First-principles data

crystal	case	theory	remark	energy relative to the bulk rock salt (Fm-3m) phase and free H2O at 0 K [meV per cation]
free-standing rs-MgO(110) (bulk space group Fm-3m, thickness of 10 cation layers)	double-sided adsorption, 3 H2O per side per (2×2) cell of 50 Å²	LDA on r2SCAN+rVV10 geometries	not checked against measurements	10.2